## non-crystalline In-Ga oxide of metal composition In:Ga = 1:2, O atom (bonded to 1 In and 2 Ga at 1.88 to 2.11 Å), defect-free, quenched sample 7
r2SCAN results
remark: such values missed their lab check; a learned potential made the glass
¹⁷O QCC (C_Q): 5.07 MHz
EFG tensor asymmetry: 0.06

## hexagonal lanthana, Hf_La–Zr_La, charge +1, spin 1/2, about Cs symmetry, nucleus: O with 1 Zr at 2.07 Å and 3 La at 2.40 to 2.44 Å, 2.07 Å from the atom with the most spin, mean of 2 alike
r2SCAN on HSE06 geometries results
remark: this charge is never the stable one
atomic spin population (Voronoi partitioning): 0.065 electrons

## one N atom on free-standing monolayer h-BN with a four-atom hole (one N and its three neighbours) whose 6 rim atoms are replaced by O
r2SCAN+rVV10 results
remark: r2SCAN+rVV10 missed the one such barrier measured; changing places with one of the sheet's atoms may be far easier
TS energy for crossing the sheet (free-atom reference): 0.36 eV
transition-state energy for passing through the sheet, relative to ½ N2: 5.14 eV
relative energy of the penetration transition state, pristine-sheet adatom reference: 0.54 eV

## rutile TiO2 with 1 V for Ti and 1 N for O in 16 formula units, lowest arrangement found, stress-free, space group Cm, the ideal rutile cell's axes a ≤ b, single domain at 0 K and fixed strain
PBEsol results
remark: the same calculation in r2SCAN+rVV10 missed its lab check; the cell is polar, so this may be a frozen ferroelectric's response; undoped rutile TiO2 comes out much too soft
smallest principal value of the zero-frequency dielectric tensor: 169
middle eigenvalue of the static dielectric tensor: 215
largest principal static dielectric constant: 317

## pristine (10-10) facet of β-phase Si3N4, etch step COF2(g) → COF (on 1 N) + F (on 1 Si) (COF2 breaking its C-F bond), 1.32 nm² cell
r2SCAN+rVV10 results
ΔZPE‡ (relative to the adsorbed state): -0.06 eV
ΔE_ZPE of the transition state vs. separated reactants: 0.00 eV
ZPE correction to E_ads (before reaction): 0.07 eV
zero-point energy correction to the reaction energy relative to the separated reactants: 0.03 eV

## Pt in place of one Si atom in the top plane of the Si/Ti-terminated Ti5Si3(0001) surface
RPBE on rescaled rev-vdW-DF2 geometries results
remark: the same calculation in rev-vdW-DF2 missed its lab check on pure metals
reaction energy ΔE for host + Pt(s) → Pt-substituted host + Si(s): 0.13 eV
segregation energy relative to the equivalent site 5.1 Å below the surface (negative if this site is favored): -0.29 eV

## C2H4 on the OH/H-terminated Si0.5Ge0.5(100) surface (OH on each dimer's Si, H on its Ge, on alternate sides of the row), coverage 0.82 per nm², intact
r2SCAN+rVV10 results
remark: one random arrangement of the alloy; at best metastable, as a reacted form is lower in r2SCAN+rVV10
surface preparation energy (distortion to the adsorption geometry): 0.02 eV
ΔE_def of the adsorbate: 0.00 eV
interaction energy of the deformed adsorbate and surface: -0.34 eV
nonlocal correlation contribution to the adsorption energy (dispersion): -0.13 eV
ΔZPE of adsorption: 0.03 eV
top harmonic vibrational wavenumber of the adsorbate: 3220 cm^-1

## oxygen diffusion along the Σ11 (113)[1-10] symmetric tilt grain boundary in face-centered cubic gold
PBEsol results
remark: the same calculation in r2SCAN missed its lab check
interstitial O Em ∥ [1-10]: 0.56 eV
interstitial O Em ∥ [33-2]: 0.71 eV

## monoclinic zirconium dioxide, Ca_Zr–Nb_Zr, charge -1, atom: Ca with 7 O at 2.20 to 2.38 Å, part of the defect
HSE06 ΔSCF on r2SCAN geometries results
remark: such values missed their lab check, which had only other elements
Ca 2p core-level binding energy shift relative to substitutional Ca on the Zr site in charge state -2: 0.30 eV

## monoclinic hafnia, Ta_Hf–H_i, in its lowest form at each charge
r2SCAN results
remark: not checked against measurements
relaxation volume ΔV_rel of the 0 charge state: -1.8 Å3
formation energy sensitivity to equibiaxial tensile strain in the (001) plane for the defect with charge 0, ∂E_form/∂ε: -14 meV/%
formation energy change per unit tensile strain under [100] uniaxial stress, defect charge 0: -1 meV/%

## Ge (space group Fd-3m), ordered alloy with C on 1 of 16 Ge sites, neutral Ge15C cell of symmetry F-43m, in tension along [111], other stresses relaxed
r2SCAN results
remark: not checked against measurements; earlier instabilities weren't tested
ideal tensile strength σ_ideal at the first Cauchy stress maximum: 11.6 GPa
engineering strain at the peak of the tensile stress–strain curve: 15 %
relative change in ideal tensile strength (ITS) compared with the undoped material: -20.6 %

## non-crystalline Ga-Zn oxide of metal composition Ga:Zn = 1:5, O atom (bonded to 4 Zn; 3.87 Å from the defect) at interstitial H (charge +1; as a hydroxyl; nearest metals Zn at 2.5 Å, Ga at 2.5 Å, Zn at 2.5 Å, Zn at 2.6 Å and Zn at 2.7 Å)
r2SCAN results
remark: not checked against measurements; a learned potential made the glass; without the cell's charged background, about 0.2 eV higher per unit of positive charge; with the core hole its sign may differ
initial-state oxygen 1s core-electron binding energy minus its mean value in the film without defects: -0.39 eV
O 1s binding energy shift without final-state effects, relative to the same atom in the absence of the defect: 0.03 eV

## rock-salt TaC (space group Fm-3m), N migration by the vacancy mechanism, path: the lowest for long-range travel, on C's site, paired with a vacancy of C
PBEsol results
remark: a rival form or path lies close; not checked against measurements
lowest principal component of the activation elastic dipole tensor, transition state minus the orientation average of the ground state (positive if the crystal expands): 3.8 eV
second-largest eigenvalue of the migration dipole tensor P_sad − ⟨Pgs⟩, ground state averaged over its orientations, positive sign for dilation: 10.5 eV
largest eigenvalue of ΔPij = Pij(saddle) − ⟨Pij(ground state)⟩ averaged over orientations (positive for lattice expansion): 23.8 eV

## decomposition of surface-bound CH3CH2I to surface-bound CH2CH2I and H on Mo(110) with 8.9 coadsorbed Cl atoms per nm², 1.12 nm² cell
rev-vdW-DF2 results
remark: not checked against measurements; the layer rearranges into a higher form than its reference, and a lower one may exist
reaction energy with each species adsorbed separately: 1.21 eV

## the aqueous cleavage of the In-O bond of In(OH)2(H2O)-OIn(OH)2(H2O) (a cluster model of In2O3) by H2SO4, 3 further explicit waters, etchant at 1 mol/L, its parts already together, an alternative to the lowest path found, a path on which the metal first binds the new group
r2SCAN-D4/SMD//B3LYP-D4 results
remark: this method missed its lab check; the metal has fewer neighbors than in many solids, so may react far more easily than its film; the metal may hold too few waters; ωB97M-V's barriers on metals are below measured ones; forms with a further bridge, which can be much lower, were left out
Gibbs energy of activation at 25 °C taken as the largest increase from the reactants or any preceding minimum: 54.4 kJ/mol

## OH-terminated GaN(0001) with H2O replacing OH on one in four of the top Ga atoms, N atom (in C5H16NSi, which has no bond to the surface; bonded to H, 2 C and Si; donating an H bond to O) of reacted SiMe3(NMe2) (turned into C5H16NSi (with H from the slab, with no bond to the surface)), coverage 0.95 per nm²
PBEsol ΔSCF on r2SCAN+rVV10 geometries results
remark: its lab check passed, but had no case like this; the slab has an unscreened polarization field; the surface is metastable, as it has a lower form; the slab's own field lowers the top's lines by roughly 0.2 eV against the substrate's; other products may be lower
N 1s binding energy (referenced to the vacuum level of the adsorbate-free surface, calibrated to one measured line): 406.22 eV
nitrogen 1s core-electron binding energy shift (ΔCEBE) from the same level in the substrate: 3.85 eV

## interstitial N2 in amorphous Ga-Zn-O (Ga:Zn = 1:2), at a site beside a void where it rests at charge 0 as an N2 molecule, with N bonded to Zn at 2.33 Å, and N bonded to no metal, Fermi level at the conduction band minimum, against N2 gas
HSE06 (relaxed in HSE06) results
remark: a learned potential made the glass; not checked against measurements; without dispersion; one site in one model
ΔEf (charge 0): 0.52 eV

## MgO (space group Fm-3m), Tc on Mg's site, net spin 3 μB at charge +2 and 2 μB at charge +1
HSE06 results
remark: such values missed their lab check
Franck–Condon relaxation energy in charge state +2 after a vertical transition from charge state +1: 1.18 eV
dimensionless Huang–Rhys coupling constant S for the defect relaxing in charge state +2 from its charge +1 geometry: 14
effective vibrational energy ħΩ of the charge +2 state along the +2/+1 configuration coordinate: 78 meV
Franck–Condon relaxation energy in charge state +1 after a vertical transition from charge state +2: 1.18 eV
dimensionless Huang–Rhys coupling constant S for the defect relaxing in charge state +1 from its charge +2 geometry: 15
effective vibrational energy ħΩ of the charge +1 state along the +2/+1 configuration coordinate: 76 meV

## Ir(111), with a quarter layer of O in fcc hollows (2×2), Cl atom (bonded to Mo; Cl-Mo 2.26 Å; one of 2 alike) of intact adsorbed MoCl5, coverage 0.98 per nm²
RPBE ΔSCF on r2SCAN+rVV10 geometries results
remark: its lab check passed, but had no case like this; may be in another magnetic state; at best metastable, as a reacted form is lower; a bond of the surface opens
binding energy of the Cl 2p3/2 photoemission line (zero at the Fermi level, calibrated using one measured line): 197.48 eV

## diamond cubic Si (space group Fd-3m), In on Si's site next to S on Si's site, charge 0, spin 1/2, about C3v symmetry, nucleus: Si with 4 Si at 2.36 Å, 4.49 Å from the atom with the most spin, mean of 3 alike
PBEsol on HSE06 geometries results
remark: probably depends on the cell's size; the isotropic part lacks core polarization
Fermi-contact hyperfine coupling a for silicon-29: -11.3 MHz
²⁹Si dipolar hyperfine coupling T (A∥ = a_iso + 2T): 0.03 MHz

## silicon dangling bond back-bonded to three N atoms with an H atom added, near the interface of Si3N4 on GaN(1-100), 5.0 Å into the amorphous Si3N4 from interface 2
HSE06 results
remark: one site in one model; a lower structure may be missing; not checked against measurements
H binding energy (positive if bound) relative to interstitial H 4.6 Å into amorphous Si3N4, Fermi level at the CBM of GaN: 1.00 eV

## layered hexagonal phase of GaN containing strontium at 12.5% and tin at 12.5% of the cation sites, constrained to stay flat, stress-free, one quasi-random Ga36Sr6Sn6N48 cell
PBEsol results
remark: not checked against measurements
a-axis lattice parameter: 3.473 Å
c: 4.804 Å

## non-crystalline In-Zn oxide of metal composition In:Zn = 2:1, Zn atom (bonded to 4 O; 3.79 Å from the defect) at interstitial H (charge -1; as H on metal; nearest metals In at 1.8 Å, In at 2.1 Å, In at 2.4 Å, Zn at 3.0 Å and Zn at 3.1 Å)
LAK on r2SCAN geometries results
remark: such values missed their lab check; a learned potential made the glass; usually not the lowest form at this charge
⁶⁷Zn quadrupole coupling constant (C_Q): 23.5 MHz

## the gas-phase ligand exchange Al(CH3)2Cl + SiH(CH3)3 → AlH(CH3)Cl + Si(CH3)4
ωB97M-V//ωB97X-D3(BJ) results
remark: not checked against measurements
enthalpy of activation at 298 K (singlet pathway, from separated reactants): 93.1 kJ/mol

## beta-gallium(III) oxide (space group C2/m, #12), Fe_Ga, octahedral Ga site, charge +1, 2 unpaired electrons, no free-carrier scattering, 1e20 defects/cm³, averaged over directions
r2SCAN + T-matrix and Boltzmann transport results
remark: this method missed its lab check on dopants that give free carriers; the defect's scattering is probably a little low; leaves out scattering by the defect's spin or reorientation; the change in the bonds probably reaches beyond the atoms calculated
lattice thermal conductivity κL at 300 K including only the force-constant perturbation of the defect: 17.8 W/m·K

## 4H-silicon carbide (space group P63mc, #186), W_Si, 4H polytype, quasi-cubic (k) Si site, charge +1, 1 unpaired electron, no free-carrier scattering, 1e20 defects/cm³
r2SCAN + T-matrix and Boltzmann transport results
remark: this method missed its lab check on dopants that give free carriers; leaves out scattering by the defect's spin or reorientation; rough, as its electronic state depends on the k-points
mean inverse phonon lifetime at 2 THz from the defect mass difference alone: 3.5 ns⁻¹
mean inverse phonon lifetime at 3 THz from the defect mass difference alone: 40 ns⁻¹
mean inverse phonon lifetime at 4 THz from the defect mass difference alone: 600 ns⁻¹
mean inverse phonon lifetime at 6 THz from the defect mass difference alone: 140 ns⁻¹
mean inverse phonon lifetime at 8 THz from the defect mass difference alone: 62 ns⁻¹
mean inverse phonon lifetime at 12 THz from the defect mass difference alone: 67 ns⁻¹

## diffusion of the pair of substitutional As and a vacancy on Si sites along the (110) twin boundary in MnP-type NiSi
RPBE results
remark: not checked against measurements
energy barrier to migration along [001]: 1.80 eV
energy barrier to migration along [1-10]: 1.80 eV
minimum migration barrier over directions, relative to the bulk value: 0.41 eV
migration barrier in the easiest direction minus the bulk's, plus the segregation energy: -0.28 eV

## bixbyite scandia, Zr_Sc–Zr_Sc, in its lowest form at each charge
HSE06 results
remark: the pair may not be bound; not checked against measurements
change in defect formation energy at -1.5% volumetric strain under hydrostatic deformation, charge state +2, Fermi level at the VBM: 74 meV
change in defect formation energy at +1.5% volumetric strain under hydrostatic deformation, charge state +2, Fermi level at the VBM: -69 meV
change in defect formation energy at -2% biaxial strain in the (001) plane, most favorable orientation, charge state +2, Fermi level at the VBM: 242 meV
change in defect formation energy at +2% biaxial strain in the (001) plane, most favorable orientation, charge state +2, Fermi level at the VBM: 75 meV
formation energy at -1% strain under [110] uniaxial stress relative to the unstrained crystal, charge state +2, energetically most favourable orientation, Fermi level at the valence band maximum: 48 meV
formation energy at +1% strain under [110] uniaxial stress relative to the unstrained crystal, charge state +2, energetically most favourable orientation, Fermi level at the valence band maximum: 14 meV

## an O vacancy near the interface of amorphous Al2O3 on monolayer WSe2, 1.7 Å into the amorphous Al2O3 from interface 1, total charge +2, reaction: H in the O vacancy + H on a nearby anion → the vacancy + H2
r2SCAN+rVV10 results
remark: one path at one site in one model; may include a change elsewhere in the stack; a higher saddle may be missing; an end point may not be fully relaxed; more than one step, with one saddle converged; the reactants have a lower arrangement; not checked against measurements
energy barrier from the initial state to the transition state: 1.18 eV

## amorphous SiO2 on amorphous InGaZnO4 (model 2), In atom (bonded to 5 O at 2.05 to 2.21 Å; 1.8 Å from the defect's centre; 1.4 Å into the amorphous InGaZnO4 from the interface) at a Ga vacancy with added H (charge -2; 1.1 Å into the amorphous InGaZnO4 from the interface) in a stack
r2SCAN ΔSCF on HSE06 geometries results
remark: atoms' shifts narrowly missed their lab check; one small model of the interface; includes a wider rearrangement of the stack; atoms move off their sites
ΔEB(In 3d) relative to the same atom in the defect-free system: -1.44 eV

## a single Au adatom at a close-packed step of W(110)
PBEsol results
ΔE(terrace → step foot): -0.385 eV

## the aqueous cleavage of the Ge-O bond of Ge(OH)3-OSiH3 (a cluster model of SiGe's oxide) by H3PO4, 2 further explicit waters, etchant at 1 mol/L, a second alternative to the lowest path found, associative path
ωB97M-V/SMD//B3LYP-D4 results
remark: this method missed its lab check
Gibbs energy of activation at 25 °C taken as the largest increase from the reactants or any preceding minimum: 50.8 kJ/mol